DFT results

ScAlSb2 (R3m, rhombohedral), (11-20)-oriented surface, 4.5 Å thick; DFT (PBE) (remark: doubtful: the cells may differ in a second way, such as a distortion that only some of them made, so their differences needn't come from the stated change); valence band maximum below the vacuum level: 4.92 eV
alpha-quartz GeO2 (P3121), (0001) surface, 9.6 Å film; DFT-LDA; valence band maximum below the vacuum level: 8.40 eV
InGaAlP3 (P3m1, trigonal), (11-20)-oriented surface, 5.9 Å thick; HSE06@PBE; valence band maximum below the vacuum level: 5.91 eV
GeSSe (P21/m, monoclinic), atomically thin sheet, 1L; PBE+D3(BJ); valence band maximum below the vacuum level: 5.66 eV
GeTiO3 (R-3, rhombohedral), atomically thin sheet, number of layers: 2; hybrid DFT (HSE06); valence band maximum below the vacuum level: 5.86 eV
h-BN-type MgO, (10-10)-oriented surface, 18.1 Å thick; DFT-LDA; valence band maximum below the vacuum level: 5.55 eV [expt.: MgO (Fm-3m): ionisation energy 6.7 eV (MIES)]
SiO2, (0001) thin film, roughly 9 Å in thickness, outermost O sites occupied by Se; HSE06@PBE; valence band maximum below the vacuum level: 7.17 eV
LaOF (F-43m), (110) surface, 6.1 Å film; DFT (PBE); valence band maximum below the vacuum level: 4.46 eV
W2MoS6 (Cm), sheet, 2 layers; optB88-vdW (remark: doubtful); valence band maximum below the vacuum level: 5.55 eV
AgBiS2 (R-3m, rhombohedral), (11-20)-oriented surface, 4.0 Å thick; DFT (PBE); valence band maximum below the vacuum level: 4.72 eV
In2SeS (R3m, rhombohedral), atomically thin sheet, number of layers: 2; rVV10 (remark: doubtful); valence band maximum below the vacuum level: 6.15 eV
YSc2InN4 (I-4m2), (100) surface, 11.6 Å film; DFT (r2SCAN); valence band maximum below the vacuum level: 3.81 eV
wurtzite ZnSe (P63mc, hexagonal), (10-10)-oriented surface, 7.0 Å thick; DFT (PBE); valence band maximum below the vacuum level: 5.72 eV [expt.: ZnSe (F-43m): ionisation energy 6.7 eV (sum of band gap and electron affinity)]
diamond cubic Si, (110)-oriented surface, H-terminated 9.6 Å slab; DFT (PBEsol); valence band maximum below the vacuum level: 4.67 eV
MoPtS3Se (Pm), sheet, 1 layer; rVV10 (remark: doubtful); valence band maximum below the vacuum level: 5.80 eV
BiSbSe3 (R3m, rhombohedral), atomically thin sheet, number of layers: 3; PBE+D3(BJ) (remark: doubtful); valence band maximum below the vacuum level: 5.34 eV
Pb3Ge2Si (P3m1, trigonal), (11-20)-oriented surface, 4.5 Å thick; DFT (PBE); valence band maximum below the vacuum level: 4.40 eV
HfSiO4 (Cmmm, orthorhombic), (010)-oriented surface, 6.5 Å thick; HSE06@PBE; valence band maximum below the vacuum level: 8.63 eV
Nowotny–Juza LiCdAs, (110)-oriented surface, 6.7 Å thick; hybrid DFT (HSE06); valence band maximum below the vacuum level: 4.71 eV
GaAl2AsSb2 (Imm2), (010) surface, 19.1 Å film; DFT (PBE); valence band maximum below the vacuum level: 4.77 eV
Hf2Zr3S10, atomically thin sheet; DFT-LDA; valence band maximum below the vacuum level: 6.60 eV
CuH (P63mc, hexagonal), (10-10)-oriented surface, 7.3 Å thick; DFT (PBEsol); valence band maximum below the vacuum level: 4.42 eV
Ag2Se (Cmcm, orthorhombic), (100)-oriented surface, 6.8 Å thick; RPBE; valence band maximum below the vacuum level: 4.94 eV
ZrO2 (Pca21, orthorhombic), (100)-oriented surface, 10.5 Å thick; DFT (PBEsol); valence band maximum below the vacuum level: 7.34 eV
Hf3SeS4Te, atomically thin sheet; DFT-LDA (remark: doubtful); valence band maximum below the vacuum level: 5.98 eV
GeBi2Te4, S substituting for Te (next to 3 Bi) in a sheet, 1 in 16; HSE06@PBE (remark: doubtful); valence band maximum below the vacuum level: 4.96 eV
wurtzite MgS (P63mc, hexagonal), (10-10)-oriented surface, 10.5 Å thick; DFT (r2SCAN); valence band maximum below the vacuum level: 6.60 eV
InGa2P2As (Imm2, orthorhombic), (010)-oriented surface, 8.0 Å thick; PW91; valence band maximum below the vacuum level: 4.94 eV
WTe2, atomically thin sheet; DFT (PBEsol); valence band maximum below the vacuum level: 4.61 eV
In3PAs2 (P3m1), (11-20) surface, 4.3 Å film; DFT (PBE); valence band maximum below the vacuum level: 5.20 eV
LiInF4 (Pbcn), (010) surface, 11.7 Å film; PBEsol+D3; valence band maximum below the vacuum level: 9.25 eV
InAlSbBi (R3m, rhombohedral), (11-20)-oriented surface, 9.2 Å thick; PBE+rVV10L; valence band maximum below the vacuum level: 4.51 eV